DFT-LDA predicts that Cr3 Pd2 (space group I4/mmm) (remark: doubtful: it includes the strain energy of another functional's geometry) has an E_f of 0.09 eV/atom. GGA-PBEsol gives the (100) face of ordered CdS0.2Te0.8 (space group I-4m2) (t_film = 6.8 Å) a surface energy per unit area of 0.31 J/m2. r2SCAN meta-GGA predicts that the (11-20) face of Nb2 Ta6 Ti1 (space group P-3m1) (t_film = 4.6 Å) has a surface energy per unit area of 2.44 J/m2. WC predicts that neutral Ga on the Te site in Al1 Ga1 Mg1 Se3 Te1 (space group P1) (supercell size: 35 atoms) has a net magnetic moment of the simulation cell (spin only) of 1 μ_B and a maximum atom-resolved spin moment of 0.402 μ_B.